{"compound": "Ta2MoO6", "space_group": "C2/m", "system": "(110) surface, ending in O over O and Ta, from the bulk band edges", "method": "HSE06", "VBM depth below vacuum [eV]": 5.0}